Computed values

[r2SCAN-L] AsCaP2 in P-1, #2, V_Ca× center, pure-element reservoirs, 32-atom supercell (remark: doubtful: it includes the strain energy of another functional's geometry): formation energy E_f = 3.76 eV
[rev-vdW-DF2] La2Pd5Pt in Pbam, #55, La_Pd× center (site 1 of 3), pure-element reservoirs, 32-atom supercell (remark: doubtful: it includes the strain energy of another functional's geometry): formation energy E_f = 1.48 eV
[r2SCAN meta-GGA] CCuNb2S2 in P3m1, #156, S_i× center, pure-element reservoirs, 24-atom supercell: formation energy E_f = 2.95 eV
[DFT-LDA] AlGa7N6P2 in Pm, #6, V_P× center (next to 4 Ga), pure-element reservoirs, 32-atom supercell (remark: doubtful: it includes the strain energy of another functional's geometry): formation energy E_f = 1.50 eV
[DFT (PBEsol)] As3In8Sb5 in R3m, #160, V_Sb× center (site 4 of 5), pure-element reservoirs, 48-atom supercell (remark: doubtful): formation energy E_f = 1.90 eV
[vdW-DF3-opt1] MoNb4S10 in R3m, #160, V_Nb× center (site 4 of 4), pure-element reservoirs, 45-atom supercell (remark: doubtful: it includes the strain energy of another functional's geometry): formation energy E_f = 5.54 eV
[MACE-MPA-0 (machine-learned potential)] HfN3Y2 in P-3m1, #164, C_i× center, pure-element reservoirs, 24-atom supercell: formation energy E_f = 3.77 eV
[HSE06 hybrid DFT] O8SiTiZr2 in Cmm2, #35, V_Ti× center, pure-element reservoirs, 48-atom supercell: formation energy E_f = 15.38 eV
[BEEF-vdW] CrF6La in Fm-3m, #225, Cu_i× center, pure-element reservoirs, 32-atom supercell (remark: doubtful: it includes the strain energy of another functional's geometry): formation energy E_f = 3.25 eV
[DFT (PBEsol)] AlAsGaSb in P1, #1, Sb_As× center (site 2 of 3), pure-element reservoirs, 36-atom supercell: formation energy E_f = 0.47 eV
[vdW-DF2] Zn2CdTe3 in Cmc21, neutral Zn vacancy, 36-atom cell, from the pure elements (remark: doubtful: it includes the strain energy of another functional's geometry): formation energy E_f = 1.52 eV
[DFT (PBEsol)] Ga6In2N7Sb in Pm, #6, Ga_In× center (2-fold site), pure-element reservoirs, 32-atom supercell: formation energy E_f = -0.25 eV
[HSE06 hybrid DFT] MgLa3O in Pm-3m, neutral O vacancy, 40-atom cell, from the pure elements (remark: doubtful: it includes the strain energy of another functional's geometry): formation energy E_f = 6.81 eV
[DFT-LDA] MnNa2O4Sn in P2/m, #10, H_i× center, pure-element reservoirs, 32-atom supercell (remark: doubtful: it includes the strain energy of another functional's geometry): formation energy E_f = 1.03 eV
[SevenNet-l3i5 (machine-learned potential)] IrLa3Ni2Sn3 in P31m, #157, Ir_La× center, pure-element reservoirs, 27-atom supercell: formation energy E_f = 3.09 eV
[r2SCAN+rVV10] AgAuBaSe4Sn in C2, #5, V_Ag× center, pure-element reservoirs, 32-atom supercell: formation energy E_f = 0.49 eV
[r2SCAN+rVV10] AlGa6InSb8 in P1, #1, V_Sb× center (site 3 of 8), pure-element reservoirs, 32-atom supercell (remark: doubtful: it includes the strain energy of another functional's geometry): formation energy E_f = 3.11 eV
[r2SCAN+rVV10] Cu6MnSe8W in P-4m2, #115, Se_i× center, pure-element reservoirs, 32-atom supercell (remark: doubtful: it includes the strain energy of another functional's geometry): formation energy E_f = 1.10 eV
[MACE-MPA-0 (machine-learned potential)] CaPbSe4Sr2 in P2/m, #10, V_Sr× center (site 2 of 2), pure-element reservoirs, 32-atom supercell: formation energy E_f = 4.68 eV
[DFT-LDA] body-centered cubic sodium, V_Na× center, pure-element reservoirs, 32-atom supercell: formation energy E_f = 0.39 eV [experimental value: Na (bcc, Im-3m): vacancy formation energy = 0.4 eV]
[HSE06 hybrid DFT] Al2CaNi3 in P6/mmm, #191, Al_Ni× center, pure-element reservoirs, 36-atom supercell (remark: doubtful: it includes the strain energy of another functional's geometry): formation energy E_f = 0.71 eV
[r2SCAN meta-GGA] C3Hf2Ta2 in P-1, #2, Hf_i× center, pure-element reservoirs, 35-atom supercell: formation energy E_f = 8.09 eV
[r2SCAN+rVV10] CoNiPt2 in Pmm2, #25, V_Co× center, pure-element reservoirs, 32-atom supercell (remark: doubtful: it includes the strain energy of another functional's geometry): formation energy E_f = 1.60 eV
[r2SCAN+rVV10] Ba2PbRuO6 in I4/m, neutral Pb-on-Ba antisite, 30-atom cell, from the pure elements (remark: doubtful: it includes the strain energy of another functional's geometry): formation energy E_f = 4.50 eV